DFT results

rock salt LuBi in Fm-3m by r²SCAN+rVV10 -> strongest Raman line efficiency 0 ×10⁻⁹ per cm per sr, total Raman efficiency 0 ×10⁻⁹ per cm per sr
Ti3NbN4 in Pm-3m by DFT-r2SCAN -> strongest Raman line efficiency 0 ×10⁻⁹ per cm per sr, total Raman efficiency 0 ×10⁻⁹ per cm per sr
L1₂-ordered Pt3Ag by DFT-r2SCAN -> strongest Raman line efficiency 0 ×10⁻⁹ per cm per sr, total Raman efficiency 0 ×10⁻⁹ per cm per sr
Cu3Au-type Pt3In by DFT-r2SCAN -> strongest Raman line efficiency 0 ×10⁻⁹ per cm per sr, total Raman efficiency 0 ×10⁻⁹ per cm per sr